* a-InGaZnO (In:Ga:Zn = 1:1:2), Zn atom (neighbours O at 1.88, 1.89 and 1.95 Å; nearest metal Ga at 2.95 Å; 2.3 Å from the defect) at an O vacancy (charge +2; the missing O was bonded to 1 Ga and 3 Zn; nearest metals Zn at 2.2 Å, Zn at 2.3 Å, Zn at 2.3 Å, Ga at 2.7 Å and Zn at 3.2 Å): r2SCAN ΔSCF (remark: not checked against measurements; a learned potential made the glass; without the cell's charged background, about 0.2 eV higher per unit of positive charge) ΔE<sub>B</sub>(Zn 2p) with respect to the pristine-film Zn average 0.93 eV
* Ge–Si bond cleavage in Ge(SiH<sub>3</sub>)(OH)<sub>2</sub>-SiH<sub>3</sub> (a cluster model of SiGe) by OH⁻ in aqueous solution, associative attack at 1 molar etchant, with 6 more water molecules included explicitly: r2SCAN-D4/SMD//B3LYP-D4 (remark: this method missed its lab check; the change with temperature is unreliable; ωB97M-V's barriers for Ge and SiGe are far above those from measured etch rates) log10(k<sub>Eyring</sub>/s⁻¹) per bond at 80 °C with 1 mol/L etchant 0.7
* cobalt substituting for silicon at the (211) twin boundary in C11b MoSi<sub>2</sub>, replacing the least crowded silicon atom, one solute atom for every 0.85 nm²: r2SCAN meta-GGA (remark: not checked against measurements) segregation energy relative to a substitutional site in bulk MoSi<sub>2</sub> (negative = favorable segregation) -1.32 eV
* ordered AlSb<sub>0.75</sub>As<sub>0.25</sub> (P-43m), interstitial Pd, ordered structure, atoms exchanged with the bulk elements: rev-vdW-DF2 with HSE06 band edges (remark: a lower state may be missing; not checked against measurements) formation energy (E<sub>F</sub> = E<sub>g</sub>/2) 0.43 eV, equilibrium charge state for a mid-gap Fermi level 0.00 e
* oxidative addition [Ir(Me-amd)(CO)] + CH<sub>4</sub> → [IrH(Me-amd)(CH<sub>3</sub>)(CO)] in the gas phase, Me-amd: N,N'-dimethylacetamidinate: ωB97X-D3(BJ) interatomic distance of the former C–H bond in the product 2.18 Å, Mayer bond order (MBO) of the cleaved C–H bond in the product 0.07, distance between the newly bonded Ir and C atoms in the product 2.08 Å, MBO(Ir–C) for the new bond in the product 0.97, distance between the newly bonded Ir and H atoms in the product 1.54 Å, MBO(Ir–H) for the new bond in the product 0.94
* hydrogenated amorphous silicon carbide (SiC:H) with 42% H (modelled as Si40C44H60), reaction Si-Si + CH3OH → Si-OCH3 + H-Si of one molecule with one Si-Si bond, at one 2.47 Å bond picked as typical, with the attacked Si bonded to 3 C and 1 Si, and the leaving Si to 3 C and 1 Si at angles of 101°, 110° and 119° to the bond, before the molecule comes: r2SCAN+rVV10 (remark: the glass is a bond-switching model) Bader charge on the attacked Si atom 2.02 e, q<sub>Bader</sub>(leaving Si) 1.96 e
* SiH2(NHtBu)2 adsorbed on bare Si0.5Ge0.5(100), with buckled dimers (p(2×2)), molecularly adsorbed at 0.41 per nm²: RPBE-D3//r2SCAN+rVV10 (remark: the same calculation in r2SCAN+rVV10 missed its lab check; one random arrangement of the alloy; at best metastable, as a reacted form is lower in r2SCAN+rVV10) adsorption energy, defined as E(adsorbate/surface) − E(surface) − E(free adsorbate) -1.13 eV
* Si3Ge (P-4m2) with Se on 2.08% of the Si sites (7.5×10²⁰ cm⁻³), ordered alloy, periodic array of neutral dopants, site beside 2 Si and 2 Ge, at the undoped r2SCAN lattice, site symmetry mm2, no spin-orbit coupling: r2SCAN meta-GGA (remark: not checked against measurements; another form is close in energy, and other methods may prefer it; its carriers are neither clearly free nor bound) E<sub>C</sub> at 0.33 of ΓZ minus E<sub>CBM</sub> (undoped host) 0.189 eV, shift on doping of the conduction valley located 0.33 of the way from Γ to Z relative to the conduction band minimum -0.186 eV
* titanium diboride (P6/mmm), Ge diffusion via vacancies, substituting for Ti, as a complex with a vacant Ti site: PBEsol on r2SCAN geometries (remark: not checked against measurements; activation energies built on it missed their lab check) migration energy in the (001) plane 4.91 eV, upper bound on the migration barrier for three-dimensional diffusion 8.44 eV, energy of the highest solute–vacancy exchange transition state above the lowest-energy solute–vacancy pair 4.91 eV
* a-InZnO (In:Zn = 1:3), In atom (bonded to 6 O; to 5 O without the defect; 3.56 Å from the defect) at an O vacancy holding one H (charge +1; as H on metal; the missing O was bonded to 3 In and 1 Zn; nearest metals In at 2.0 Å, In at 2.3 Å, Zn at 2.6 Å, In at 2.7 Å and In at 3.6 Å): HSE06 on r2SCAN geometries (remark: such values missed their lab check, which had only other elements; a learned potential made the glass) nuclear quadrupole interaction constant C_Q(¹¹⁵In) -230 MHz
* SiClCH2CHCH2* dissociation to CH2CHCH2* and SiCl* on the mixed Ni/Si termination of NiSi(010) (b < a < c setting): r2SCAN+rVV10//rev-vdW-DF2 (remark: the same calculation in rev-vdW-DF2 missed its lab check) activation barrier relative to the adsorbed reactant 1.06 eV
* ordered Hf<sub>0.5</sub>Zr<sub>0.5</sub>O<sub>2</sub> (Pc), Sc substitutional on Hf paired with a La substitutional on Zr, polar orthorhombic phase, Hf and Zr in alternate (001) planes, charge -1, spin 1/2, about C1 symmetry, nucleus: O with 1 O at 2.09 Å, 1 Sc at 2.09 Å, 1 Zr at 2.09 Å and 1 La at 2.31 Å, with the most spin: r2SCAN on HSE06 geometries (remark: this charge is never the stable one) ¹⁷O nuclear quadrupole coupling e²Qq/h -8.45 MHz, local spin population from Voronoi analysis 0.510 electrons
* gas-phase MoH<sub>2</sub>Cl<sub>3</sub>···AlH<sub>3</sub> adduct formed prior to ligand exchange to MoH<sub>3</sub>Cl<sub>2</sub> and AlH<sub>2</sub>Cl, spin multiplicity 2: r2SCAN-D4//ωB97X-D3(BJ) (remark: not checked against measurements) H<sub>rel</sub> (298 K, separated reactants as zero) -100.9 kJ mol⁻¹
* TiAl3 (I4/mmm), Sb migration by the vacancy mechanism, on Al's site, paired with a vacancy of Al, rich limits set by the pure elements or spontaneous vacancies, ignoring other compounds: optB86b-vdW on r2SCAN geometries (remark: the same calculation in r2SCAN missed its lab check; an upper bound; diffusion in real samples may be far faster) E<sub>a</sub> for diffusion, equilibrium c<sub>v</sub>, Ti-rich 2.38 eV, E<sub>a</sub> for diffusion, equilibrium c<sub>v</sub>, Al-rich 2.92 eV
* ordered AlSb<sub>0.5</sub>As<sub>0.5</sub> (P-4m2), Cu substitutional on Al, alloy with an ordered atomic arrangement: r2SCAN+rVV10 (remark: this charge state isn't settled) Bader charge of the Cu atom in charge state 0 0.14 e
* F-43m InSb host with scandium incorporated at 3.12% of the indium lattice positions (4.5×10²⁰ cm⁻³), ordered neutral dopants, r2SCAN+rVV10 lattice parameters of the pristine host, spin-orbit coupling neglected: HSE06 on r2SCAN geometries (remark: not checked against measurements) mean position of the second-lowest Sc d resonance in the conduction band with respect to the valence band top 2.00 eV, lower band edge of the next-to-lowest Sc d level inside the conduction band, above E<sub>V</sub> 2.00 eV, E<sub>top</sub>(second-lowest Sc d level, in CB) − E<sub>VBM</sub> 2.00 eV, occupation of the second Sc d level from the bottom within the conduction band 0.0 %, Sc-projected weight of the second-lowest Sc d level within the conduction band 27 %